Calculated properties

## gas-phase reaction of V(N(CH₃)₂)4 with SiH₄ to form V(N(CH₃)₂)3(SiH₃) and HN(CH₃)₂
transition-state theory with Eckart tunneling on PBE0-D3(BJ)//ωB97X-D3(BJ) results
remark: not checked against measurements
log₁₀[k_∞(100 °C)/(cm³ molec⁻¹ s⁻¹)]: -28.5
log₁₀[k_∞(200 °C)/(cm³ molec⁻¹ s⁻¹)]: -25.0
log₁₀[k_∞(300 °C)/(cm³ molec⁻¹ s⁻¹)]: -22.6
log₁₀[k_∞(400 °C)/(cm³ molec⁻¹ s⁻¹)]: -20.9

## gas-phase ligand exchange Ru(MeCp)2 + AlCl3 → Ru(MeCp)Cl + Al(MeCp)Cl2
transition-state theory with Eckart tunneling on ωB97M-V//ωB97X-D3(BJ) results
remark: not checked against measurements; in ωB97M-V at 300 °C it's limited by the products' separation, so only an upper bound
log₁₀[k_∞(100 °C)/(cm³ molec⁻¹ s⁻¹)]: -41.0
log₁₀[k_∞(200 °C)/(cm³ molec⁻¹ s⁻¹)]: -33.9
log₁₀[k_∞(300 °C)/(cm³ molec⁻¹ s⁻¹)]: -29.3
log₁₀[k_∞(400 °C)/(cm³ molec⁻¹ s⁻¹)]: -26.0